[PW91] cadmium mercury sulfide (CdHgS2) (space group P3m1, No. 156), (11-20) face, thickness t = 8.3 Å: surface energy = 0.3 J/m²
[SCAN] (110)-oriented chalcopyrite zinc tin arsenide surface, thickness t = 6.2 Å (remark: doubtful: it includes the strain energy of another functional's geometry): surface energy = 0.7 J/m²
[PW91] indium aluminum nitride (InAlN2) (space group I-42d, No. 122), (110) face, thickness t = 6.6 Å (remark: doubtful: it includes the strain energy of another functional's geometry): surface energy = 1.8 J/m²
[CHGNet 0.3.0 (machine-learned potential)] chalcopyrite lithium indium telluride: bulk modulus = 32 GPa
[PBE+D3] Zn2CdMgSi2O8 (space group C2/m, No. 12): energy of formation = -2.1 eV per atom
[DFT-LDA] boron nitride, 2D slab: lattice constant a = 2.491 Å, mean distance to the nearest neighbour = 1.438 Å, height between the outermost atoms = 0.000 Å, mean distance from B to its 3 nearest neighbours = 1.438 Å
[DFT-LDA] Si3H (space group P-3m1, No. 164), 2D slab, 2-layer slab: cleavage energy = 0.2 J/m²
[PBEsol+U] lead zirconium titanium oxide (Pb3ZrTi2O9) (space group Pmm2, No. 25), F dopant on an O site (site 2 of 6), sublattice concentration 1/18: theoretical widest gap near the Fermi level = 1.893 eV, theoretical gap between filled and empty levels = 0.000 eV
[DFT (PBE)] magnesium zinc oxide (MgZn5O6) (space group Cm, No. 8), Fe dopant on a Zn site (site 3 of 5), dopant: Fe, 20% (remark: doubtful: the moment doesn't fit the electron count, so bands are partly filled on this k-mesh): theoretical gap between filled and empty levels = 0.000 eV
[rev-vdW-DF2] Pt3S2Se4 (space group P3m1, No. 156): density of states within about 0.4 eV of the Fermi level = 0.268 states/eV per atom
[vdW-DF-C09] CdMgSSe (space group R3m, No. 160), P dopant on a S site, sublattice concentration 1/7 (remark: doubtful: it includes the strain energy of another functional's geometry): substitution energy = 3.0 eV
[DFT-LDA] Al2Se2ClBr (space group Pmm2, No. 25), Sb dopant on a Se site (site 1 of 2), 12.5% Sb-doped, at a (001) biaxial strain of -1.2% (ordered structure's axes) (remark: doubtful): net spin moment of the cell = 0.000 μB, largest spin moment on one atom = 0.000 μB
[DFT-LDA] thorium digermanide, (001)-oriented film, roughly 10 Å in thickness, outermost Th sites occupied by Hf: work function = 4.4 eV
[DFT (PBEsol)] titanium tantalum oxide (TiTa3O8) (space group P2/m, No. 10): theoretical band gap = 0.0 eV
[PET-OMAD-S+D3(BJ) (machine-learned potential)] (110)-oriented c-boron arsenide surface, thickness t = 11.9 Å: surface energy = 2.1 J/m²
[r2SCAN meta-GGA] (100)-oriented rutile vanadium dioxide surface, thickness t = 6.8 Å: density of states within about 0.2 eV of the Fermi level = 0.360 states/eV per atom, spin polarisation near the Fermi level = 100 %, largest spin moment on one atom = 1.574 μB
[HSE06@PBE] (10-10)-oriented wurtzite zinc telluride surface (space group P63mc, No. 186), thickness t = 14.8 Å: ionization potential = 5.6 eV [measured: ZnTe (F-43m): ionisation energy 5.79 eV]
[RPBE] TiGa3O6 (space group R3) (remark: doubtful): density of states within about 0.4 eV of the Fermi level = 0.310 states/eV per atom, spin polarisation near the Fermi level = 92.27 %
[DFT-LDA] Ga2Al3P3As2 (space group Imm2), (100) surface, 5.9 Å film: electron affinity = 5.1 eV
[DFT (PBEsol)] Rh-Co-Ni-Al compound Rh2CoNi2Al5 (space group C2/m, No. 12): lattice constant a = 12.05 Å, lattice constant b = 4.160 Å, lattice constant c = 5.054 Å, density = 6.980 g/cm³, mean distance to the nearest neighbour = 2.476 Å, β of the conventional cell = 103.9 °
[PET-MAD-S 1.6 (machine-learned potential)] Si3GeSn2 (space group I-4m2), (100) surface, 6.2 Å film, hydrogen-capped: surface energy relative to the bulk and H2 molecules = 0.343 J/m²
[DFT (PBEsol)] mercury telluride, (110)-oriented film, roughly 12 Å in thickness, outermost Te sites occupied by Se: mean distance to the nearest neighbour = 2.705 Å, height between the outermost atoms = 9.120 Å, distance from a replaced site to the nearest atom of the rest of the film = 2.629 Å
[DFT (PBEsol)] barium silver tin selenide (BaAg2SnSe4) (space group I222, No. 23), (010) face, thickness t = 3.7 Å: ionization potential = 5.7 eV
[DFT (PBEsol)] chalcopyrite BeSiN2 (space group I-42d), neutral Si vacancy, 32-atom cell, from the pure elements: defect formation energy = 9.0 eV